Crystal, Symmetry, System, Theory, Remark, Result
PrKO2 (11-20) surface, "R-3m, No. 166", 3.6 Å film, PBEsol+SOC, -, net magnetization 0.5 μB per atom
SnPdCa, "P31m, No. 157", -, PBEsol, -, DOS within ~0.4 eV of EF 0.487 states/eV per atom
Ba3Ti2MoO9, P-3m1, -, r2SCAN-L, -, DOS within ~0.4 eV of EF 0.296 states/eV per atom
Hg2Cd3STe4 (11-20) surface, "R3m, No. 160", 6.8 Å film, r²SCAN, -, ionization potential (IP) 5.4 eV
Ni2PdB, "Cmcm, No. 63", -, LDA+U, -, DOS within ~0.4 eV of EF 0.458 states/eV per atom
Ga2PAs, "P21/m, No. 11", -, HSEsol, -, conduction-band effective mass 0.22 m0
Nb5Te4, "I4/m, No. 87", "point defect Lu_Nb (7-fold site), 1 in 15", HSE06, "doubtful: the cells may differ in a second way, such as a distortion that only some of them made, so their differences needn't come from the stated change", DOS within ~0.4 eV of EF 0.273 states/eV per atom
Sn3AuNa2, "P63/mmc, No. 194", -, HSE06, -, computed E_LUMO − E_HOMO 0.000 eV